| compound | case | functional | remark | result |
|---|---|---|---|---|
| amorphous InGaZnO4 generated with a cooling rate of 270 K/ps | O atom (bonded to 2 In and 2 Ga at 1.89 to 2.21 Å), defect-free, quenched sample 4 | LAK on r²SCAN geometries | such values missed their lab check; a learned potential made the glass | ¹⁷O quadrupolar coupling constant C_Q -0.80 MHz |
| single P atom adsorbed on monolayer MoS2 | - | rev-vdW-DF2 | not checked against measurements | E_ad, free-atom reference (negative for exothermic adsorption) -0.927 eV |